At the SevenNet-0 (machine-learned potential) level, an ultrathin sheet of vanadium disulfide (+1.5% in-plane uniaxial strain perpendicular to the shortest lattice vector) shows a strain energy of 1.143 meV per atom and a uniaxial stress (tension positive) of 0.825 N/m.
At the PET-OMAD-S (machine-learned potential) level, hexagonal scandium monotelluride (space group P6₃/mmc) (uniaxial strain ε = +1.5% along [112̄0]) shows a strain energy of 0.871 meV per atom and an applied uniaxial stress (σ > 0 for tension) of 0.767 GPa.
According to MACE-MPA-0 (machine-learned potential), HfZrGe2O8 (space group I-4) (-1.5% uniaxial strain along [001]) has a strain energy of 1.804 meV per atom and an applied uniaxial stress (σ > 0 for tension) of -3.648 GPa.
According to MACE-MPA-0 (machine-learned potential), monoclinic SnGe₂STe₂ (space group Cm) (uniaxial strain ε = +2% along [010]) has a strain energy of 1.218 meV per atom and an applied uniaxial stress (σ > 0 for tension) of 0.718 GPa.
At the PET-MAD-S 1.6+D3(BJ) (machine-learned potential) level, monoclinic ZnMgSi₂N₄ (space group Pc) (-1% equibiaxial strain in (001)) shows a strain energy of 2.264 meV per atom and an average in-plane stress (tensile positive) of -3.472 GPa.
At the PET-MAD-S 1.6 (machine-learned potential) level, 3C-silicon carbide (uniaxial strain ε = +3% along [110]) shows a strain energy of 11.89 meV per atom and an applied uniaxial stress (σ > 0 for tension) of 12.03 GPa.
At the PET-OMAD-S (machine-learned potential) level, RhCuAl4 (space group I422) (+3.6% uniaxial strain along [001]) shows a strain energy of 6.829 meV per atom and an applied uniaxial stress (σ > 0 for tension) of 3.783 GPa.
At the DFT-PBE level, orthorhombic Sc₃InN₄ (space group Pmm2) (+1% equibiaxial strain in (001)) shows a strain energy of 1.709 meV per atom and an average in-plane stress (tensile positive) of 1.929 GPa.
At the revPBE level, trigonal tellurium (space group P3₂21) (uniaxial strain ε = +0.8% along [11̄00]) shows a strain energy of 0.123 meV per atom and an applied uniaxial stress (σ > 0 for tension) of 0.080 GPa.
At the PET-OMAD-S (machine-learned potential) level, monoclinic InTlN₂ (space group Cm) (+3% shear deformation between [001] and [010]) shows a strain energy of 1.909 meV per atom and a shear stress τ of 1.244 GPa.
According to DFT-PBE, monoclinic Hf₂Li₆O₇ (space group C2/c) ((001) plane strained biaxially by +3%, remaining dimensions unchanged) has a strain energy of 15.15 meV per atom and an average in-plane stress (tensile positive) of 7.689 GPa.
According to rSCAN, trigonal AlSc₂N₃ (space group P3̄m1) (uniaxial strain ε = +3% along [11̄00]) has a strain energy of 10.03 meV per atom and an applied uniaxial stress (σ > 0 for tension) of 10.24 GPa.
According to PBE+D3(BJ), NbW2MoS8 (space group P3m1) (+1.6% biaxial strain in the (0001) plane, other dimensions held) has a strain energy of 7.381 meV per atom and an average in-plane stress (tensile positive) of 4.293 GPa.
According to rigid-ion Morse (force field), tetragonal magnesium ferrite (space group I4₁/amd) (+2.4% equibiaxial strain in (100)) (remark: doubtful) has a strain energy of 11.28 meV per atom and an average in-plane stress (tensile positive) of 7.245 GPa.
According to DFT-PBE, rhombohedral Si₂CGe (space group R3m) ((0001) plane strained biaxially by +1.6%, remaining dimensions unchanged) (remark: doubtful) has a strain energy of 3.286 meV per atom.
At the PET-MAD-S 1.6 (machine-learned potential) level, orthorhombic SnHfO₄ (space group Cmmm) (uniaxial strain ε = -1.5% along [010]) shows a strain energy of 3.663 meV per atom and an applied uniaxial stress (σ > 0 for tension) of -6.430 GPa.